Simulation summary

PET-OMat-S (machine-learned potential) predicts that indium incorporated on the germanium sublattice (InGe) in LaAuGe in No. 187 (1 in 12) has a substitution energy of 0.54 eV. SevenNet-0 (machine-learned potential) predicts that bromine incorporated on the oxygen sublattice (BrO) in lithium niobate-type MgTiO3 (1 in 24) has a substitution energy of 5.07 eV.